[DD-RSH-CAM] bixbyite O3Y2, F at an interstitial site (remark: the guest may have taken a host atom's site): distance from the F atom to its nearest neighbour, Y (charge +1) = 2.31 Å